At the r²SCAN+rVV10 level, the 119Sn Mössbauer parameters of Sn₂SeS (#166) shows an EFG tensor eigenvalue Vzz for Sn of -0.082 ×10²¹ V/m².
At the r2SCAN level, Al₃Au₃Mn₂ (#193) shows an EFG tensor eigenvalue Vzz for Au of 21.6 ×10²¹ V/m² and an EFG asymmetry (Au) of 0.55.